First-principles data

Crystal	Symmetry	Case	Functional	Remark	Result	measured
Hf4N5Nb	I4/mmm, no. 139	+4.5% biaxial strain parallel to (001), zero out-of-plane strain	DFT (PBEsol)	-	density of states within about 0.2 eV of the Fermi level 0.383 states/eV per atom; energy relative to the unstrained cell 91.46 meV/atom; mean in-plane stress, positive in tension 25.93 GPa	-
C4GePb5	R3m, no. 160	at p = 1.5 GPa	PW91	-	density of states within about 0.2 eV of the Fermi level 0.191 states/eV per atom	-
CoNiSi6Ti	P3m1, no. 156	under uniaxial strain of +2% in the [1-100] direction	DFT (r2SCAN)	doubtful: the average over energy may be far from the value at the Fermi level itself, and can even change the other way	density of states within about 0.2 eV of the Fermi level 0.229 states/eV per atom	-
N4Ti3Zr	C2/m, no. 12	under uniaxial strain of -1.5% in the [001] direction	WC	-	density of states within about 0.2 eV of the Fermi level 0.404 states/eV per atom; energy relative to the unstrained cell 2.712 meV/atom; uniaxial stress, positive in tension -5.835 GPa	-
PPb	Fm-3m, no. 225	at p = 4 GPa	DFT (LDA)	-	density of states within about 0.2 eV of the Fermi level 0.335 states/eV per atom; mean Fermi velocity 13.87 10⁵ m/s	-
Co2NiSi6	I4/mmm, no. 139	under biaxial strain of +2% in the (100) plane	DFT (PBE)	-	density of states within about 0.2 eV of the Fermi level 0.270 states/eV per atom; energy relative to the unstrained cell 9.329 meV/atom; mean in-plane stress, positive in tension 5.393 GPa	-
Ge3Si5Sn2	R3m, no. 160	+2.4% uniaxial deformation along [0001], cell otherwise fixed	DFT (PBEsol)	-	density of states within about 0.2 eV of the Fermi level 0.068 states/eV per atom; energy relative to the unstrained cell 5.812 meV/atom; uniaxial stress, positive in tension 3.369 GPa	-
TaNbS5	Pm	-	PW91	-	density of states within about 0.2 eV of the Fermi level 0.594 states/eV per atom	-
NbS4W	-	two-dimensional crystal, biaxial in-plane strain ε = +4%	GFN1-xTB (tight binding)	-	density of states within about 0.2 eV of the Fermi level 0.934 states/eV per atom; energy relative to the unstrained cell 28.81 meV/atom; mean in-plane stress, positive in tension 3.360 N/m	-
Mg3S4Zn	Pm-3m, no. 221	constrained to the Mg3ZnSe4 lattice	DFT (PBE)	doubtful	density of states within about 0.2 eV of the Fermi level 0.021 states/eV per atom	-
boron nitride	P-6m2, no. 187	-	DFT (r2SCAN)	-	density of states within about 0.2 eV of the Fermi level 0.207 states/eV per atom; mean Fermi velocity 9.066 10⁵ m/s	-
AuCoFe	Pmm2, no. 25	-	DFT (PBEsol)	-	density of states within about 0.2 eV of the Fermi level 0.932 states/eV per atom; spin polarisation near the Fermi level -67.15 %; largest spin moment on one atom 2.814 μB	-
AsPTa2	Imm2, no. 44	+4.5% shear deformation between [010] and [100]	DFT (PBE)	-	density of states within about 0.2 eV of the Fermi level 0.139 states/eV per atom; energy relative to the unstrained cell 19.69 meV/atom; shear stress 8.351 GPa	-
BiInS2	P-6m2, no. 187	at p = 1.5 GPa	r2SCAN+SOC	doubtful	density of states within about 0.2 eV of the Fermi level 0.191 states/eV per atom	-
rock-salt TaC	Fm-3m	-3% uniaxial strain along [111]	DFT (PBE)	-	density of states within about 0.2 eV of the Fermi level 0.314 states/eV per atom; mean Fermi velocity 9.421 10⁵ m/s; energy relative to the unstrained cell 13.47 meV/atom; uniaxial stress, positive in tension -13.03 GPa	-
AuGaMo2	P4/mmm, no. 123	-	revPBE	-	density of states within about 0.2 eV of the Fermi level 0.653 states/eV per atom; mean Fermi velocity 3.923 10⁵ m/s	-
B2C3Th3	P2/m, no. 10	under uniaxial strain of -2% in the [001] direction	DFT (PBEsol)	-	density of states within about 0.2 eV of the Fermi level 0.378 states/eV per atom; energy relative to the unstrained cell 6.951 meV/atom; uniaxial stress, positive in tension -7.261 GPa	-
AgAuCu2	Pmm2, no. 25	under biaxial strain of -0.5% in the (001) plane	DFT (PBE)	-	density of states within about 0.2 eV of the Fermi level 0.291 states/eV per atom; energy relative to the unstrained cell 0.595 meV/atom; mean in-plane stress, positive in tension -0.937 GPa	-
L10 FeNi	P4/mmm, no. 123	-	DFT (LDA)	-	density of states within about 0.2 eV of the Fermi level 0.680 states/eV per atom; mean Fermi velocity 4.145 10⁵ m/s; spin polarisation near the Fermi level -22.74 %; largest spin moment on one atom 2.425 μB	Fe0.5Ni0.5 (alloy, Fm-3m): ordered moment = 2.54 μB (single crystal, for Fe, 300 K, disordered, neutron scattering)
MoNbS3Se	P3m1, no. 156	at p = 3 GPa	DFT (r2SCAN)	-	density of states within about 0.2 eV of the Fermi level 0.430 states/eV per atom	-
GdYSi4	I-4m2	+3.38% shear strain between [001] and [100]	DFT (PBEsol)	-	density of states within about 0.2 eV of the Fermi level 0.469 states/eV per atom; spin polarisation near the Fermi level -13.45 %; largest spin moment on one atom 6.724 μB; energy relative to the unstrained cell 1.897 meV/atom; shear stress 0.981 GPa	-
AgCo	P-6m2, no. 187	-	LAK	-	density of states within about 0.2 eV of the Fermi level 0.387 states/eV per atom; mean Fermi velocity 6.159 10⁵ m/s; spin polarisation near the Fermi level -41.21 %; largest spin moment on one atom 2.038 μB	-
Ag	Cmcm	-	RPBE	-	density of states within about 0.2 eV of the Fermi level 0.245 states/eV per atom; mean Fermi velocity 13.11 10⁵ m/s	-
NbScSi2	Pmc2_1, no. 26	-1.5% biaxial strain parallel to (001), zero out-of-plane strain	PW91	-	density of states within about 0.2 eV of the Fermi level 0.257 states/eV per atom	-